Computed values

ScHfInN [P63mc] was studied in r2SCAN, where its room-temperature resistivity equals 12.9 μΩ cm.